{"compound": "rhombohedral GeTe(11-20)/t-HfO2(100) stack, coincidence cell 2", "method": "r²SCAN+rVV10 with HSE06 band edges", "valence offset (film less substrate) [eV]": 3.63, "conduction offset (film less substrate) [eV]": -1.97}
{"compound": "P63/mmc Co(0001) on R-3c InF3(0001)", "method": "r²SCAN+rVV10", "shortest distance across [Å]": 2.01, "interface dipole [eV]": -0.747}
{"compound": "rhombohedral TlSbTe2(0001)/M-GdNbO4(22-1) stack", "method": "r²SCAN+rVV10 with HSE06 band edges", "remark": "4f levels left out", "valence offset (film less substrate) [eV]": 3.82, "conduction offset (film less substrate) [eV]": -1.25}
{"compound": "In0.8125Ga0.1875As0.4375P0.5625/InP interface, coherently strained to (110)-oriented GaP0.25Sb0.75", "method": "HSE06 with spin–orbit coupling", "electron barrier from the first layer into the second [eV]": 0.156, "hole barrier from the first layer into the second [eV]": 0.221, "calculated first layer's gap [eV]": 0.876, "calculated second layer's gap [eV]": 1.25}
{"compound": "La3CS2", "space_group": "Fddd", "method": "r2SCAN", "work of adhesion to Al(111) by r2SCAN [J/m²]": 1.01, "energy of the interface with Al(111) by r2SCAN [J/m²]": 0.56, "wetting ratio with Al(111) by r2SCAN": 0.535}
{"compound": "tetragonal Mn2Au(001)/orthorhombic Ag3AsS4(110) interface", "method": "r²SCAN+rVV10", "shortest distance across [Å]": 2.32, "interface dipole [eV]": -1.51}
{"compound": "trigonal SrSb2O6(11-20)/tetragonal CuGaS2(103) stack", "method": "r²SCAN+rVV10 with HSE06 band edges", "valence offset (film less substrate) [eV]": -3.56, "conduction offset (film less substrate) [eV]": -0.893}
{"compound": "P42/mnm V8N(100) on Pm-3m Sr3BiN(110)", "method": "r²SCAN+rVV10 with HSE06 band edges", "remark": "this method failed a lab check: a barrier's change between two metals on one substrate", "electron barrier [eV]": 0.0444}
{"compound": "orthorhombic K2Se3(100)/orthorhombic YF3(010) interface", "method": "r²SCAN+rVV10", "work of separation [J/m²]": 0.304, "shortest distance across [Å]": 2.62, "interface dipole [eV]": 0.0918}
{"compound": "tetragonal Si3Ge(112) [diamond structure (110)]/orthorhombic Bi2SiO5(110) interface", "method": "r²SCAN+rVV10", "work of separation [J/m²]": 2.11, "shortest distance across [Å]": 1.65, "interface dipole [eV]": 1.59}
{"compound": "bilayer NbTe4I", "method": "r²SCAN+rVV10", "normal stiffness [GPa/nm]": 40.4, "shear stiffness [GPa/nm]": 10.8, "gap between the layers' outermost nuclei [Å]": 2.32}
{"compound": "Hf2CN", "space_group": "R-3m", "method": "r2SCAN", "magnetic moment [μB per atom]": 0.00}
{"compound": "CsCl-type ErMg(110) on a B3 AlSb(110) substrate", "method": "r²SCAN+rVV10 with HSE06 band edges", "remark": "this method failed a lab check: a barrier's change between two metals on one substrate; 4f levels left out", "electron barrier [eV]": 0.808, "hole barrier [eV]": 0.747}
{"compound": "Mn5Si3-type Ti5Si3(10-10)/cubic YMg(100) interface", "method": "r²SCAN+rVV10", "work of separation [J/m²]": 2.86, "shortest distance across [Å]": 2.82, "contact potential [eV]": 0.652}
{"compound": "Fm-3m Pd(110) on I-42d ZnGeAs2(110)", "method": "r²SCAN+rVV10", "shortest distance across [Å]": 2.42, "interface dipole [eV]": 0.0114}
{"compound": "Mg3Bi on amorphous SiO2", "method": "r²SCAN with HSE06 band edges", "remark": "a learned potential made the glass; doubtful", "hole barrier [eV]": 5.95}
{"compound": "trigonal TiTe2(0001)/hexagonal Sr3GaN3(0001) interface", "method": "r²SCAN+rVV10", "remark": "this method failed a lab check: work of separation", "work of separation [J/m²]": 0.596}
{"compound": "PtTeS on PtTeSe", "method": "r²SCAN+rVV10 with HSE06 band edges", "electron barrier from the lower sheet into the upper [eV]": -0.571}
{"compound": "tetragonal La2O2Te(101)/hexagonal Sc2O2S(0001) stack", "method": "r²SCAN+rVV10 with HSE06 band edges", "valence offset (film less substrate) [eV]": 1.70, "conduction offset (film less substrate) [eV]": 1.08}
{"compound": "F-43m GaAs(110) on Fm-3m SrS(100)", "method": "r²SCAN+rVV10 with HSE06 band edges", "valence offset (film less substrate) [eV]": 1.24, "conduction offset (film less substrate) [eV]": -0.869}
{"compound": "cubic spinel Ga2ZnO4", "method": "HSE06", "calculated band gap [eV]": 4.40}
{"compound": "ZrGeSb", "space_group": "P4/nmm", "method": "r²SCAN+rVV10", "density [g/cm³]": 7.54, "energy above competing phases [meV/atom]": 2, "cohesive energy [eV/atom]": 4.96, "states at Fermi level [per eV per atom]": 0.31}
{"compound": "tetragonal MnGa(110)/α-Li3N(10-10) interface", "method": "r²SCAN+rVV10", "shortest distance across [Å]": 2.14, "interface dipole [eV]": 3.09}
{"compound": "cubic ScSb(100)/hexagonal LaSeF(10-14) interface, coincidence cell 2", "method": "r²SCAN+rVV10", "shortest distance across [Å]": 2.13, "interface dipole [eV]": 0.884}